First-principles data

## chalcostibite CuSbS2 (Pnma), I substituting for S (4-fold site), 12.5% I
r²SCAN results
a-axis lattice constant: 6.233 angstrom
unit-cell parameter b: 3.766 angstrom
c: 15.38 angstrom
avg. dopant–NN distance (2 neighbors): 2.642 angstrom
atomic volume change ΔΩ/Ω0: 7.411 %

## Fe7Ni (P4/mmm), Co substituting for Ni, 1 in 4
GGA-PBEsol results
remark: doubtful
a-axis lattice constant: 4.872 angstrom
c: 3.452 angstrom
avg. dopant–NN distance (12 neighbors): 2.437 angstrom
atomic volume change ΔΩ/Ω0: -0.284 %